Simulation summary

Within MACE-MPA-0 (machine-learned potential), Sb_Se (next to 1 Mo and 2 Nb) in NbMo3S6Se2 (space group Pm) (site fraction 1/4) (remark: doubtful: it includes the strain energy of another functional's geometry) is found to have a substitution energy of 1.61 eV. Ga_Zn in Sc3ZnAl2 (space group P4/mmm) (site fraction 1/4) was studied in HISS, where its density of states within about 0.4 eV of the Fermi level equals 0.371 states/eV per atom. Within MACE-MPA-0 (machine-learned potential), Bi_Se (site 2 of 3) in ordered BaSe1.5S0.5 (space group P1) (site fraction 1/18) is found to have a substitution energy of 0.85 eV. Within HISS, neutral Ge_Ru in Ca2RuNiGe2 (space group P-4m2) (periodic cell with 24 atoms) is found to have a density of states within about 0.4 eV of the Fermi level of 0.364 states/eV per atom.